Computed values

With PBEsol, we obtain for ScYAl2O6 in R32 a conduction-band effective mass of 3.09 mₑ.